First-principles data

An In atom (neighbours O at 2.02, 2.11, 2.11 and 2.19 Å; nearest metal Ga at 3.12 Å; 1.82 Å from the defect) at an O vacancy holding one H (charge 0; as H on metal; the missing O was bonded to 2 In and 1 Zn; nearest metals In at 1.8 Å, In at 1.9 Å, Zn at 2.2 Å, Zn at 2.5 Å and In at 3.5 Å) in InGaZnO$_{4}$ in a low-density amorphous state at 5.24 g/cm³ was studied in LAK on r2SCAN geometries (remark: a learned potential made the glass; this form is never the stable one in HSE06), where its local s spin magnetization inside the PAW sphere equals 0.017 electrons, its on-site p spin magnetisation within the PAW radius equals 0.036 electrons and its local d spin magnetization in the PAW sphere equals 0.011 electrons.